Calculated properties

Q: What does DFT-LDA give for Ge substituting for N in In4NPAs2 (P1) (1 in 4) (remark: doubtful: it includes the strain energy of another functional's geometry)?
A: The ΔE_sub is 0.4 eV.